First-principles data

- tetragonal tungsten monoboride: r2SCAN with spin–orbit coupling (remark: not checked against measurements) ρ₀λ product along a (constant mean free path approximation) 9.63 ×10⁻¹⁶ Ω m², ρ₀λ product along c (constant mean free path approximation) 14.7 ×10⁻¹⁶ Ω m², direction-averaged ρ₀λ product (constant mean free path approximation) 10.9 ×10⁻¹⁶ Ω m²
- intermetallic Li2Sn5 [P4/mbm], r2SCAN-optimized geometry: HSE06 ρ₀λ product along a (constant mean free path approximation) 10.4 ×10⁻¹⁶ Ω m², ρ₀λ product along c (constant mean free path approximation) 9.95 ×10⁻¹⁶ Ω m², ρλ product (constant mean free path, from the direction-averaged conductivity) 10.2 ×10⁻¹⁶ Ω m²